Computed values

Crystal; Case; Method; Remark; Result
adsorbed N atom on NbSi2(10-12) with Si termination; the most weakly bound atom of an adsorbed layer of 9.8 N atoms/nm² (10 per cell), with the others left on the surface, most stable site; rev-vdW-DF2; the layer reconstructs the surface, and other reconstructions may be lower; "h_N above the clean-surface top atomic plane 1.13 angstrom; distance from the nitrogen atom to its nearest silicon neighbor 1.72 angstrom; distance from the nitrogen atom to its nearest niobium neighbor 2.24 angstrom; r(N···N) to the closest other N in the layer 2.80 angstrom; atoms-in-molecules (AIM) charge of nitrogen -2.02 e"
N* on Ru(10-11); 1.5 N atoms/nm², most stable site; rev-vdW-DF2; -; "h_N above the clean-surface top atomic plane 0.68 angstrom; distance from the nitrogen atom to its nearest ruthenium neighbor 2.02 angstrom; atoms-in-molecules (AIM) charge of nitrogen -0.92 e"
atomic N on the Al-terminated Al3Ti(110) surface; the most weakly bound atom of an adsorbed layer of 10.0 N atoms/nm² (7 per cell), with the others left on the surface, most stable site; rev-vdW-DF2; "the layer reconstructs the surface, and other reconstructions may be lower; metastable, as a structure with a displaced host atom lies over 1 eV lower"; "h_N above the clean-surface top atomic plane 0.52 angstrom; distance from the nitrogen atom to its nearest aluminum neighbor 1.80 angstrom; distance from the nitrogen atom to its nearest titanium neighbor 1.86 angstrom; r(N···N) to the closest other N in the layer 2.74 angstrom; atoms-in-molecules (AIM) charge of nitrogen -1.95 e"
N penetration TS at ScSi(010) (Sc-terminated); axes c < a < b, the most weakly bound atom of an adsorbed layer of 5.2 N atoms/nm² (3 per cell), with the others left on the surface, between its most stable site on the surface and that up to 2.15 Å deep; rev-vdW-DF2; -; "h_N above the clean-surface top atomic plane -0.85 angstrom; distance from the nitrogen atom to its nearest silicon neighbor 1.73 angstrom; distance from the nitrogen atom to its nearest scandium neighbor 2.04 angstrom; r(N···N) to the closest other N in the layer 2.69 angstrom; atoms-in-molecules (AIM) charge of nitrogen -1.88 e"